At the LAK ΔSCF on r2SCAN geometries level, an O atom (of a hydroxyl; neighbours Ga at 1.88 Å (which has 4 O), In at 2.18 Å (5 O); H at 0.988 Å; 0.99 Å from the defect) at interstitial H (charge +1; as a hydroxyl; nearest metals Ga at 2.3 Å, In at 2.8 Å, In at 2.9 Å, In at 3.2 Å and In at 3.3 Å) in low-density non-crystalline InGaZnO$_4$ (mass density 5.53 g/cm³) (remark: a learned potential made the glass; without the cell's charged background, about 0.2 eV higher per unit of positive charge) shows a core-electron binding energy shift ΔCEBE of O 1s from the O mean in the defect-free film of 1.47 eV.